Calculated properties

1. ZrPtS4 (space group P2/m): rev-vdW-DF2 hole eff. mass (directional harmonic avg.) 0.525 m0
2. HgSbNI2 (space group Amm2): DFT (LDA) hole eff. mass (directional harmonic avg.) 1.222 m0
3. Ti<sub>4</sub>Co<sub>7</sub>Ge<sub>3</sub>Si<sub>3</sub> (space group R3m), at 8 GPa: DFT-PBEsol volume per atom 11.9 Å³/atom
4. W<sub>3</sub>Al (space group Pm-3n), on the lattice of V3Al: PET-OMAD-S (machine-learned potential) polycrystalline longitudinal sound velocity 6.232 km s⁻¹, speed of sound (shear waves, polycrystal) 3.341 km s⁻¹, θ<sub>D</sub> from elastic constants 467.5 K